formula	space group	system	method	result
Zr₂VAlN₂	No. 44	in the unit cell of Ti₂VAlN₂	PBEsol+DMFT	max. long-lived d moment (PM state) 0.317 μB; largest instantaneous d-electron local moment 1.836 μB; ratio of the quasiparticle effective mass to the band mass 1.196
CrFe2ScN	P4/mmm	on the lattice of MoFe2ScN	PBEsol+DMFT	max. long-lived d moment (PM state) 2.560 μB; largest instantaneous d-electron local moment 3.079 μB
Mn₂Ga₂Ge	No. 164	-	PBEsol+DMFT	max. long-lived d moment (PM state) 2.072 μB; largest instantaneous d-electron local moment 2.705 μB
Ti₂GaP	No. 166	-	PBEsol+DMFT	max. long-lived d moment (PM state) 0.107 μB; largest instantaneous d-electron local moment 1.609 μB; ratio of the quasiparticle effective mass to the band mass 1.155
FePdPt₂	No. 123	-	PBEsol+DMFT	max. long-lived d moment (PM state) 2.932 μB; largest instantaneous d-electron local moment 3.064 μB
CoPtSi₄	No. 123	under 6 GPa	PBEsol+DMFT	max. long-lived d moment (PM state) 0.027 μB; largest instantaneous d-electron local moment 1.270 μB; ratio of the quasiparticle effective mass to the band mass 1.040
BaNiPF	No. 129	ε_biax = +1.6% in the (001) plane	PBEsol+DMFT	max. long-lived d moment (PM state) 0.037 μB; largest instantaneous d-electron local moment 0.917 μB; ratio of the quasiparticle effective mass to the band mass 1.117
CsPdBr3	C2/m	+3% biaxial strain in the (100) plane	PBEsol+DMFT	max. long-lived d moment (PM state) 0.000 μB; largest instantaneous d-electron local moment 0.800 μB
Ti2AlC	R-3m	-	PBEsol+DMFT	max. long-lived d moment (PM state) 0.074 μB; largest instantaneous d-electron local moment 1.550 μB; ratio of the quasiparticle effective mass to the band mass 1.099
SrMoF₆	No. 149	-	PBEsol+DMFT	max. long-lived d moment (PM state) 1.876 μB; largest instantaneous d-electron local moment 2.096 μB
Ta₃CrRu₄	No. 229	-	PBEsol+DMFT	max. long-lived d moment (PM state) 3.701 μB; largest instantaneous d-electron local moment 3.898 μB
TiP₄	No. 12	-	PBEsol+DMFT	max. long-lived d moment (PM state) 0.367 μB; largest instantaneous d-electron local moment 1.664 μB; ratio of the quasiparticle effective mass to the band mass 1.346